Computed values

crystal, space group, case, theory, result
TiFe2Pt, P4/mmm, -, r2SCAN, "Drude plasma energy ħΩ_p 4.15 eV; square root of the mean-square Fermi velocity 3.71 ×10⁵ m/s; ρ·λ 12.7 ×10⁻¹⁶ Ω m²; smallest intraband plasma frequency 4.07 eV; ω_p,max 4.30 eV; resistivity–mean free path product along the best axis 12.0 ×10⁻¹⁶ Ω m²"
HoCuPb, P63/mmc, -, r2SCAN, "Drude plasma energy ħΩ_p 3.17 eV; square root of the mean-square Fermi velocity 5.41 ×10⁵ m/s; ρ·λ 28.6 ×10⁻¹⁶ Ω m²; smallest intraband plasma frequency 2.28 eV; ω_p,max 3.54 eV; resistivity–mean free path product along the best axis 24.8 ×10⁻¹⁶ Ω m²"
NiMgAs, "R-3m, #166", -, r2SCAN, worst-axis ρ_0λ 14.3 ×10⁻¹⁶ Ω m²
Ag5ZnIn, P4/mmm, -, r2SCAN, worst-axis ρ_0λ 10.8 ×10⁻¹⁶ Ω m²
GaFe2Cl8, "Cm, #8", -, HSE06, max abs(m) in Fe atomic spheres 3.90 Bohr magnetons; max abs(m) in Cl atomic spheres 0.21 Bohr magnetons
TiCu2Cs2S4, "P42/mcm, #132", -, r²SCAN+rVV10 shifted to the HSE06 gap, "refractive index extrapolated to infinite wavelength 2.30; high-frequency relative permittivity 5.27; n(589 nm) 2.45; long-wavelength birefringence 0.180; birefringence (λ = 589 nm) 0.242; E_onset (direct absorption, α = 1/μm) 3.02 eV"
Sn4ZnRh3La2, "P-4m2, #115", -, r2SCAN, first-neighbor distance r(Rh–Sn) 2.58 Å; first-neighbor distance r(Zn–Sn) 2.68 Å; first-neighbor distance r(La–Sn) 3.45 Å
SnPt2Y, "P63/mmc, #194", -, r2SCAN, average Bader volume per Y atom 14.4 Å3; average Bader volume per Pt atom 23.5 Å3; average Bader volume per Sn atom 19.2 Å3
NiTa2Se4S2, "C2/m, #12", -, r²SCAN+rVV10, S 3p-band center vs. E_F (occupied states) -3.85 eV
Co2Ge3Se3, "R-3, #148", -, r²SCAN + SOC, valence-band spin-splitting energy 0.00 meV; k-linear spin-splitting coefficient of the valence band 0.00 eV Å; magnitude of the conduction-band spin splitting 0.00 meV; spin-splitting strength α in the conduction band 0.00 eV Å
Cd2PoSe, "P-4m2, #115", -, r²SCAN+rVV10, ΔE(VB1–VB2) 0.00 eV
Sn2InMg, "Cmcm, #63", -, r2SCAN, average Bader volume per Mg atom 7.8 Å3; average Bader volume per In atom 30.4 Å3; average Bader volume per Sn atom 34.1 Å3
Rh3LaSi2, "Imma, #74", -, r2SCAN, La 5d orbital occupancy per atom 2.1; La 5d-band center vs. E_F (occupied states) -3.03 eV; La 4f orbital occupancy per atom 0.2; La 4f-band center vs. E_F (occupied states) -2.27 eV; Rh 4d orbital occupancy per atom 8.4; Rh 4d-band center vs. E_F (occupied states) -3.04 eV
TaZrHf2N4, "P2/m, #10", -, r2SCAN, ε_2^inter(3 eV) 2.1; ε_2^inter(5 eV) 2.5
Sn3Rh2Y3, "P-62m, #189", -, r2SCAN, unscreened free-carrier plasma energy ħω_p 4.10 eV; lowest bare plasma energy over all polarisations 3.35 eV; lowest plasmon frequency 14.39 eV; Q_LSP (−ε′/ε″) at 633 nm 0.15; opaque-surface solar absorptance α_sol 40 %; luminous transmittance T_lum for a 10 nm thin film 30 %
SrIn4Ga3, P4/mmm, -, r2SCAN, Ga 4p orbital occupancy per atom 2.3; Ga 4p-band center vs. E_F (occupied states) -3.44 eV
Y6AgS5, C2/m, -, r2SCAN, real part ε_1 of the complex permittivity for 633 nm light -10; ε″(633 nm) 11
kappa-phase NiMo4Zr9, -, -, r2SCAN, bulk modulus K 135 GPa
CaCs2Cl3F, "Immm, #71", -, r²SCAN+rVV10, electron DOS effective mass 0.43 m_e; conduction-band effective DOS at 300 K 7.1e+18 cm⁻³; energy separation to the next conduction band 0.29 eV; effective mass (holes) 3.8 m_e; valence-band density-of-states effective mass 6.3 m_e; effective density of states in the valence band at 300 K 4e+20 cm⁻³
MoTa3, "Cmmm, #65", -, r2SCAN, first-neighbor distance r(Ta–Mo) 2.80 Å; nearest-neighbour Ta–Ta distance 2.85 Å
Ba2Pd4Ge3Bi, "P-4m2, #115", -, r2SCAN, CIE L* 80; colour parameter a* 0.00; CIE 1976 b* coordinate 24; CIELAB chroma C* 24
Pd2Zr, "I4/mmm, #139", -, r2SCAN, average interband ε₂ between 800 and 2500 nm 23
Al2Pt8Ta, "C2/m, #12", -, r2SCAN, CIE L* 79; colour parameter a* 0.00; CIE 1976 b* coordinate -1; CIELAB chroma C* 1
NiZr2Sc, "Cmcm, #63", -, r2SCAN, Zr quadrupolar coupling constant C_Q (absolute value) 20.7 MHz; position of the highest-frequency peak in the zirconium NQR spectrum 5.72 MHz; principal EFG component V_zz at the Ni site 6.61 ×10²¹ V/m²; quadrupole asymmetry parameter for nickel 0.01; Ni quadrupolar coupling constant C_Q (absolute value) 25.9 MHz; position of the highest-frequency peak in the nickel NQR spectrum 13.0 MHz
Ni2FeMo, "I-4m2, #119", -, r2SCAN, molybdenum site moment -0.75 Bohr magnetons; iron site moment 2.29 Bohr magnetons
Ba2UCd2As4, C2/m, -, r²SCAN+rVV10, average QTAIM charge of Ba 1.34 e; average QTAIM charge of U 1.71 e; average QTAIM charge of Cd 0.36 e; average QTAIM charge of As -1.28 e
GePO3F, "P21/c, #14", -, r²SCAN+rVV10, elastic modulus c44 24.7 GPa; elastic modulus c55 26.7 GPa; elastic modulus c66 21.5 GPa; elastic modulus c15 24.2 GPa; elastic modulus c25 6.0 GPa; elastic modulus c35 17.2 GPa
Nd3Si2O8Cl, "Pnma, #62", -, r2SCAN, conduction-band effective mass along c 0.80 m_e; effective mass of electrons along the crystallographic a axis 0.81 m_e; electron effective mass along b 7.2 m_e
V2CaBaO7, "Pnma, #62", -, r2SCAN, elastic modulus c11 89.9 GPa; elastic modulus c12 46.8 GPa; elastic modulus c13 38.9 GPa; elastic modulus c22 110 GPa; elastic modulus c23 31.1 GPa; elastic modulus c33 72.1 GPa
RuCoSb6, "C2/m, #12", 121Sb Mössbauer spectrum, r2SCAN, site-averaged isomer shift δ_IS (rel. to InSb) -0.68 mm/s
YLa2Ba3Te6, "C2/m, #12", -, r²SCAN+rVV10, elastic modulus c11 76.6 GPa; elastic modulus c12 22.9 GPa; elastic modulus c13 36.9 GPa; elastic modulus c22 76.8 GPa; elastic modulus c23 36.9 GPa; elastic modulus c33 67.4 GPa
Ti3SnB, P63/mmc, -, r2SCAN, ε_2^inter(3 eV) 15; ε_2^inter(5 eV) 9.8